DFT results

| Crystal | Case | Functional | Remark | Result |
|---|---|---|---|---|
| the reaction CH3N(CH)CH2CN(CH2)CH3* → CH3N(CH)CH2CN(CH)CH3* + H* on Co(0001) | - | r2SCAN+rVV10//rev-vdW-DF2 | not checked against measurements; its magnetic state may differ from rev-vdW-DF2's | ΔE of reaction with adsorbates at infinite separation -0.01 eV |
| 2H-aluminium nitride | B substituting for Al paired with a vacant Al site, charge -3, atom: B with 4 N at 1.50 to 1.76 Å, part of the defect | HSE06 ΔSCF on r2SCAN geometries | such values missed their lab check, which had only other elements | B 1s core-level binding energy shift relative to substitutional B on the Al site in charge state 0 -1.76 eV |